Calculated properties

Compound, Functional, Distance to the nearest Ir atom (at the easiest hop's saddle) [Å], Height above the clean surface's outermost atom (at the easiest hop's saddle) [Å], Bader charge (at the easiest hop's saddle) [e], Magnitude of its Hirshfeld spin moment (at the easiest hop's saddle) [μB]
individual W atom on the (100) surface of Ir, r²SCAN+rVV10, 2.26, 1.76, 0.78, 0.00